Computed values

| Compound | System | Functional | Remark | Result |
|---|---|---|---|---|
| In-Ga-Zn oxide (amorphous, 3:1:1 metal atomic ratio) | O atom (neighbours In at 2.06 Å (which has 5 O), In at 2.11 Å (4 O), In at 2.13 Å (5 O); 3.67 Å from the defect) at an O vacancy (charge +1; the missing O was bonded to 3 In; nearest metals In at 1.9 Å, In at 2.1 Å, In at 2.7 Å, Zn at 3.2 Å and In at 3.6 Å) | r2SCAN meta-GGA | a learned potential made the glass; this form is never the stable one in HSE06 | s-channel spin population in the atom's projector augmented-wave sphere 0.003 electrons; p-orbital spin population in the atom's PAW sphere 0.045 electrons |
| In-Ga-Zn oxide (amorphous, 1:4:1 metal atomic ratio) | O atom (neighbours Ga at 1.88 Å (which has 4 O), Ga at 1.94 Å (4 O), Ga at 2.15 Å (5 O); 2.92 Å from the defect) at an O vacancy (charge +1; the missing O was bonded to 3 In and 1 Ga; nearest metals Ga at 1.9 Å, In at 2.3 Å, In at 2.6 Å, In at 2.6 Å and Ga at 3.2 Å) | HSE06 on r²SCAN geometries | a learned potential made the glass; this form is never the stable one in HSE06 | s-channel spin population in the atom's projector augmented-wave sphere 0.007 electrons; p-orbital spin population in the atom's PAW sphere 0.047 electrons |
| amorphous InGaZnO4 with a low mass density of 5.53 g cm⁻³ | O atom (neighbours Zn at 1.98 Å (which has 4 O), In at 2.05 Å (4 O), In at 2.11 Å (5 O); 2.74 Å from the defect) at an O vacancy (charge +1; the missing O was bonded to 1 In and 2 Ga; nearest metals Ga at 1.7 Å, In at 1.8 Å, Ga at 2.5 Å, Zn at 3.4 Å and In at 3.4 Å) | LAK on r²SCAN geometries | a learned potential made the glass; this form is never the stable one in HSE06 | s-channel spin population in the atom's projector augmented-wave sphere 0.005 electrons; p-orbital spin population in the atom's PAW sphere 0.088 electrons |
| In-Ga-Zn oxide (amorphous, 1:3:2 metal atomic ratio) | In atom (neighbours O at 2.18, 2.19, 2.20, 2.21, 2.24 and 2.31 Å; nearest metal In at 3.27 Å; 4.57 Å from the defect) at an O vacancy holding two H (charge +1; as one H on metal and a hydroxyl; the missing O was bonded to 2 Ga and 2 Zn; nearest metals Zn at 1.7 Å, Ga at 1.9 Å, Ga at 2.3 Å, Zn at 2.5 Å and Ga at 3.4 Å) | HSE06 on r²SCAN geometries | a learned potential made the glass; it may ionize in a larger cell; this form is never the stable one in HSE06 | s-channel spin population in the atom's projector augmented-wave sphere 0.009 electrons; p-orbital spin population in the atom's PAW sphere 0.003 electrons; net spin of d character in the atom's projector augmented-wave sphere 0.001 electrons |
| In-Ga-Zn oxide (amorphous, 1:2:1 metal atomic ratio) | Ga atom (neighbours O at 1.89, 1.91, 1.91, 1.93 and 2.08 Å; nearest metal Ga at 2.81 Å; 4.93 Å from the defect) at an O vacancy (charge +1; the missing O was bonded to 1 In, 1 Ga and 1 Zn; nearest metals Ga at 1.9 Å, Zn at 2.3 Å, In at 2.5 Å, Ga at 3.2 Å and Zn at 3.2 Å) | LAK on r²SCAN geometries | a learned potential made the glass; this form is never the stable one in HSE06 | s-channel spin population in the atom's projector augmented-wave sphere 0.005 electrons; p-orbital spin population in the atom's PAW sphere 0.004 electrons; net spin of d character in the atom's projector augmented-wave sphere 0.001 electrons |
| amorphous Ga-Zn oxide (Ga:Zn = 2:1) | Ga atom (neighbours O at 1.76, 1.88 and 1.89 Å; nearest metal Ga at 2.88 Å; 1.39 Å from the defect) with the most spin in its sphere at an O vacancy (charge +1; the missing O was bonded to 2 Ga and 1 Zn; nearest metals Ga at 1.4 Å, Ga at 1.8 Å, Zn at 2.6 Å, Ga at 3.5 Å and Zn at 3.6 Å) | r2SCAN meta-GGA | a learned potential made the glass; this form is never the stable one in HSE06 | s-channel spin population in the atom's projector augmented-wave sphere 0.051 electrons; p-orbital spin population in the atom's PAW sphere 0.079 electrons; net spin of d character in the atom's projector augmented-wave sphere 0.014 electrons |
| amorphous Ga2O3 | O atom (neighbours Ga at 1.88 Å (which has 4 O), Ga at 1.89 Å (3 O), Ga at 1.92 Å (4 O); 2.89 Å from the defect) at an O vacancy (charge +1; the missing O was bonded to 3 Ga; nearest metals Ga at 1.8 Å, Ga at 1.8 Å, Ga at 1.9 Å, Ga at 3.4 Å and Ga at 3.5 Å) | r2SCAN meta-GGA | a learned potential made the glass; this form is never the stable one in HSE06 | s-channel spin population in the atom's projector augmented-wave sphere 0.007 electrons; p-orbital spin population in the atom's PAW sphere 0.062 electrons |
| amorphous oxide of Ga and Zn in the atomic ratio 5:1 | Zn atom (neighbours O at 1.88, 1.89 and 2.03 Å; nearest metal Ga at 3.02 Å; 3.93 Å from the defect) at an O vacancy (charge +1; the missing O was bonded to 3 Ga; nearest metals Ga at 1.6 Å, Ga at 1.7 Å, Ga at 2.6 Å, Ga at 3.3 Å and Ga at 3.4 Å) | LAK on r²SCAN geometries | a learned potential made the glass; the structure isn't a minimum in HSE06; this form is never the stable one in HSE06 | s-channel spin population in the atom's projector augmented-wave sphere -0.001 electrons; p-orbital spin population in the atom's PAW sphere -0.001 electrons; net spin of d character in the atom's projector augmented-wave sphere 0.004 electrons |
| In-Ga-Zn oxide (amorphous, 5:1:6 metal atomic ratio) | Zn atom (neighbours O at 1.94, 1.96, 2.01 and 2.03 Å; H at 1.80 Å; nearest metal Zn at 2.85 Å; 1.8 Å from the defect) at interstitial H (charge 0; as H on metal; nearest metals Zn at 1.8 Å, Zn at 1.8 Å, In at 2.1 Å, Zn at 2.9 Å and In at 3.5 Å) | LAK on r²SCAN geometries | a learned potential made the glass; the structure isn't a minimum in HSE06; this form is never the stable one in HSE06 | s-channel spin population in the atom's projector augmented-wave sphere -0.010 electrons; p-orbital spin population in the atom's PAW sphere -0.007 electrons; net spin of d character in the atom's projector augmented-wave sphere 0.068 electrons |
| amorphous oxide of In and Zn in the atomic ratio 1:3 | O atom (neighbours Zn at 1.98 Å (which has 4 O), Zn at 2.06 Å (5 O), Zn at 2.08 Å (4 O), In at 2.36 Å (4 O); 2.64 Å from the defect) at an O vacancy (charge +1; the missing O was bonded to 1 In and 3 Zn; nearest metals In at 1.9 Å, Zn at 2.0 Å, Zn at 2.1 Å, Zn at 2.3 Å and Zn at 3.4 Å) | LAK on r²SCAN geometries | a learned potential made the glass; it may ionize in a larger cell; this form is never the stable one in HSE06 | s-channel spin population in the atom's projector augmented-wave sphere 0.007 electrons; p-orbital spin population in the atom's PAW sphere 0.064 electrons |
| amorphous In-Ga-Zn oxide (In:Ga:Zn = 2:1:3) | In atom (neighbours O at 2.08, 2.12, 2.18, 2.21, 2.27 and 2.29 Å; nearest metal Zn at 3.11 Å; 3.53 Å from the defect) at an O vacancy (charge +1; the missing O was bonded to 2 In and 2 Zn; nearest metals Zn at 2.0 Å, In at 2.1 Å, In at 2.4 Å, Zn at 2.8 Å and In at 3.4 Å) | r2SCAN meta-GGA | a learned potential made the glass; it may ionize in a larger cell; this form is never the stable one in HSE06 | s-channel spin population in the atom's projector augmented-wave sphere 0.004 electrons; p-orbital spin population in the atom's PAW sphere 0.000 electrons; net spin of d character in the atom's projector augmented-wave sphere 0.000 electrons |